Computed values

Formula  Symmetry  System  Theory  Result
orthorhombic Zr3TaN2 (100) surface  #63  film 11.4 angstroms in thickness  r²SCAN  average DOS within approximately ±0.2 eV of the Fermi level 0.635 states/eV per atom
tetragonal In8Se (100) surface  #139  film 11.3 angstroms in thickness  GGA-PBEsol  surface formation energy 0.42 J m-2
monoclinic LiVF6  #12  point defect O_F (site 2 of 2), 2.78% O substitution  GGA-PBEsol  a-axis lattice constant 9.219 Å; b lattice parameter 5.391 Å; lattice parameter c 5.336 Å; mean dopant–nearest-neighbour distance 1.782 Å; relative change in mean atomic volume 0.299 %
tetragonal NbMoNi2Al4  #115  neutral point defect Mo_Al (next to 4 Al, 2 Mo, 2 Nb and 4 Ni), 32-atom cell, μi = μi(pure element)  MACE-MPA-0 (machine-learned potential)  defect formation enthalpy ΔHf 0.85 eV